## anatase TiO2, V_Ti–V_O complex, ground-state structure at each charge state q
DFT-HSE06 results
remark: not checked against measurements
formation enthalpy change of the defect in charge state -2 with uniaxial loading along [100] to -1% strain, preferred orientation, Fermi energy at the valence-band edge: 84 meV